DFT results

A phosphorus substitutional on magnesium in ordered Mg₀.₅Zn₀.₅O in Pmc2₁ (atomically ordered alloy, growth limit most favourable to defect formation, phosphorus and magnesium chemical potentials of -1.41 and -2.66 eV, respectively, measured from the elements) was studied in r2SCAN with HSE06 band edges (remark: the host itself is unstable; the chemical potentials are unsure; not checked against measurements), where its formation energy with Fermi level at valence band top (charge +1) equals 0.12 eV. Within r2SCAN+rVV10 with HSE06 band edges, an iodine substitutional on selenium in 2H-molybdenum diselenide in P6₃/mmc (optimal growth conditions for doping, I at -1.06 eV and Se at -1.13 eV on a chemical-potential scale where the pure elements are 0) (remark: not converged with the cell's size; not checked against measurements) is found to have a formation energy with Fermi level at valence band top (charge 0) of 1.98 eV. Within r2SCAN+rVV10 with HSE06 band edges, lithium in an interstitial position in B1 lead sulfide (dopant-favourable growth limit, μ_Li − μ_Li(elemental) = -1.6 eV) (remark: a lower state may be missing; not checked against measurements) is found to have a formation energy with Fermi level at valence band top (charge +1) of 0.37 eV and a formation energy with Fermi level in mid gap of 0.77 eV. A palladium substitutional on zirconium in zircon (ZrSiO₄) (optimal growth conditions for doping, Pd at -0.08 eV and Zr at -9.29 eV on a chemical-potential scale where the pure elements are 0) was studied in r2SCAN with HSE06 band edges (remark: not checked against measurements), where its formation energy with Fermi level at valence band top (charge 0) equals 3.98 eV, its formation energy with Fermi level at valence band top (charge -1) equals 6.01 eV, its formation energy with Fermi level at valence band top (charge -2) equals 9.15 eV and its formation energy with Fermi level in mid gap equals 2.70 eV. Within r2SCAN with HSE06 band edges, a copper substitutional on tantalum in ferroelectric lithium tantalate in R3c (optimal growth conditions for doping, Cu at -0.47 eV and Ta at -8.51 eV on a chemical-potential scale where the pure elements are 0) (remark: not checked against measurements) is found to have a formation energy with Fermi level at valence band top (charge +4) of 0.07 eV, a formation energy with Fermi level at valence band top (charge +3) of 0.67 eV, a formation energy with Fermi level at valence band top (charge +2) of 1.63 eV, a formation energy with Fermi level at valence band top (charge +1) of 3.24 eV, a formation energy with Fermi level at valence band top (charge 0) of 4.92 eV and a formation energy with Fermi level at valence band top (charge -1) of 6.16 eV. Within r2SCAN+rVV10 with HSE06 band edges, a hafnium substitutional on aluminum in ordered AlSb₀.₇₅As₀.₂₅ in P4̄3m (atomically ordered alloy, growth limit most favourable to defect formation, hafnium and aluminum chemical potentials of -1.61 and -0.48 eV, respectively, measured from the elements) (remark: not checked against measurements) is found to have a formation energy with Fermi level at valence band top (charge +1) of 1.50 eV, a formation energy with Fermi level at valence band top (charge -1) of 4.42 eV, a formation energy with Fermi level at valence band top (charge -2) of 6.47 eV and a formation energy with Fermi level in mid gap of 2.21 eV. Within r2SCAN+rVV10 with HSE06 band edges + a hydrogenic model with r2SCAN's band mass, a lithium substitutional on lead in rock-salt lead selenide in Fm3̄m (optimal growth conditions for doping, Li at -2.13 eV and Pb at -1.33 eV on a chemical-potential scale where the pure elements are 0) (remark: not checked against measurements) is found to have a formation energy with Fermi level at valence band top (charge 0) of 0.28 eV. Within r2SCAN+rVV10 with HSE06 band edges + a hydrogenic model with r2SCAN's band mass, interstitial Na in GaAlSb2 in P-4m2 (an ordered alloy, in the growth that favours it most, with chemical potentials relative to the elements of -0.78 eV for Na) (remark: a lower state may be missing; not checked against measurements) is found to have a formation energy with Fermi level at valence band top (charge 0) of 1.31 eV. Within r2SCAN+rVV10 with HSE06 band edges, Be on As's site in monoclinic As2Se3 in P21/c (on the 4e site with 3 Se neighbours at a mean 2.42 Å, in the growth that favours it most, with chemical potentials relative to the elements of -1.88 eV for Be and -0.34 eV for As) (remark: the defect may not keep this charge in a larger cell; not checked against measurements) is found to have a formation energy with Fermi level at valence band top (charge +2) of 1.57 eV. Within DFT-HSE06, a phosphorus substitutional on oxygen in monoclinic hafnium oxide (4e site, 3×Hf + 1×O coordination, d_avg = 2.19 Å, μ_i = μ_i(pure element)) (remark: an unsure finite-size correction; not checked against measurements) is found to have a formation energy with Fermi level at valence band top (charge +7) of -9.88 eV. Within r2SCAN with HSE06 band edges, K on Zn's site in zinc-blende ZnS in F-43m (in the growth that favours it most, with chemical potentials relative to the elements of -2.12 eV for K and -1.79 eV for Zn) (remark: not converged with the cell's size; not checked against measurements) is found to have a formation energy with Fermi level at valence band top (charge +1) of 2.33 eV, a formation energy with Fermi level at valence band top (charge -1) of 3.63 eV and a formation energy with Fermi level in mid gap of 1.94 eV. A barium substitutional on zinc in ordered Mg₀.₅Zn₀.₅Se in P4̄m2 (atomically ordered alloy, growth limit most favourable to defect formation, barium and zinc chemical potentials of -3.17 and 0 eV, respectively, measured from the elements) was studied in r2SCAN+rVV10 with HSE06 band edges (remark: a lower state may be missing; not converged with the cell's size; not checked against measurements), where its formation energy with Fermi level at valence band top (charge +2) equals 1.80 eV.